First-principles data

compound  symmetry  case  functional  remark  result
Cd2HgS2Se  P3m1  +1.6% biaxial strain in the (0001) plane, other dimensions held  GGA-PBE  -  strain-induced change in total energy 4.451 meV/atom; average in-plane stress (σxx + σyy)/2 (tensile > 0) 1.712 GPa
Sr3TiMoO7  I4mm  +1.6% uniaxial strain along [100]  PET-OMat-S (machine-learned potential)  -  strain-induced change in total energy 1.596 meV/atom; σ_uniaxial (tensile > 0) 2.153 GPa
Cd₂TiGeO₆  R3, rhombohedral  +2% biaxial strain in the (0001) plane  AM05  -  strain-induced change in total energy 9.501 meV/atom; average in-plane stress (σxx + σyy)/2 (tensile > 0) 6.623 GPa
AuCu3-type ScIn3  Pm-3m  -3.6% uniaxial strain along [111]  PET-OMat-S (machine-learned potential)  -  strain-induced change in total energy 5.625 meV/atom; σ_uniaxial (tensile > 0) -2.179 GPa
AlTaO₄ (aluminum orthotantalate)  Cmmm, orthorhombic  +2% biaxial strain in the (100) plane, other dimensions held  GGA-PBEsol  -  strain-induced change in total energy 15.03 meV/atom; average in-plane stress (σxx + σyy)/2 (tensile > 0) 11.01 GPa
tungsten titanium oxide (WTi₃O₈)  C2/m, monoclinic  +1% biaxial strain in the (001) plane  DFT-LDA  doubtful  strain-induced change in total energy 1.777 meV/atom; average in-plane stress (σxx + σyy)/2 (tensile > 0) 2.821 GPa
InGaO3  Cm  -2.4% biaxial strain in the (010) plane, other dimensions held  PET-MAD-S 1.6 (machine-learned potential)  -  strain-induced change in total energy 14.61 meV/atom; average in-plane stress (σxx + σyy)/2 (tensile > 0) -8.346 GPa
indium gallium oxide (In₃GaO₆)  R3, rhombohedral  +2.4% uniaxial strain along [0001]  GGA-PBE  -  strain-induced change in total energy 3.407 meV/atom; σ_uniaxial (tensile > 0) 4.106 GPa
LuSi₂NbO₈  I4̄m2, tetragonal  +3% biaxial strain in the (001) plane  SevenNet-l3i5+D3(BJ) (machine-learned potential)  -  strain-induced change in total energy 21.88 meV/atom; average in-plane stress (σxx + σyy)/2 (tensile > 0) 9.932 GPa
Ga₄Te₃S  P3m1, trigonal  -3% biaxial strain in the (0001) plane  PBE+D3  -  strain-induced change in total energy 15.03 meV/atom; average in-plane stress (σxx + σyy)/2 (tensile > 0) -2.873 GPa
Ba₂LaCu₃O₇ (LaBCO)  Pmmm, orthorhombic  +3% biaxial strain in the (001) plane, other dimensions held  PET-MAD-S 1.6 (machine-learned potential)  -  strain-induced change in total energy 22.92 meV/atom; average in-plane stress (σxx + σyy)/2 (tensile > 0) 8.293 GPa
Cd₃ZnS₃Se  R3m, rhombohedral  +0.8% biaxial strain in the (10-10) plane  GGA-PBEsol  -  strain-induced change in total energy 0.856 meV/atom; average in-plane stress (σxx + σyy)/2 (tensile > 0) 0.710 GPa